DFT results

Cu in Fm-3m, Rh-O pair (Rh on Cu's site and interstitial O), 108-site supercell, 2.06 Å apart, sharing 4 host neighbours, O beside 5 Cu; DFT (r2SCAN); shortest O-Cu interatomic distance 1.92 Å